{"compound": "Ga", "space_group": "P42/mnm", "method": "DFT (r2SCAN)", "formation energy [eV per atom]": 0.29}
{"compound": "Nd3Th", "space_group": "Pm-3m", "method": "r²SCAN+rVV10", "formation energy [eV per atom]": 0.06}
{"compound": "RbBaAsSe4", "space_group": "Pnma", "method": "r²SCAN+rVV10", "formation energy [eV per atom]": -1.14}
{"compound": "HfTi5GaBiH2", "space_group": "P4/mmm", "method": "DFT-PBEsol", "formation energy [eV per atom]": -0.36}